* Ga4PAs2Sb (P1), P1 site ordering, fraction of unlike pairs = 60%: HSE06+D3(BJ) calculated E_gap 0.94 eV
* AlP (P-6m2): MS2 density of states within about 0.2 eV of the Fermi energy 0.281 states/eV per atom, average v_F 11.86 10⁵ m/s
* B2 FeCo, uniaxial [110] strain of -3%: r2SCAN meta-GGA density of states within about 0.2 eV of the Fermi energy 0.379 states/eV per atom, average v_F 5.658 10⁵ m/s, spin polarization near the Fermi level -27.12 %, maximum spin magnetic moment on a single atom 3.021 Bohr magnetons, E(ε) − E(0) 10.08 meV atom⁻¹, uniaxial tensile stress (negative in compression) -9.351 GPa; vs measured: unstrained FeCo (Pm-3m): ordered moment 2.9 μB (for Fe, ordered alloy, neutron diffraction and magnetometer)
* YLaBr3Cl3 (P-6), biaxially strained by +0.75% in the (0001) plane: r2SCAN meta-GGA effective mass of electrons 2.47 m0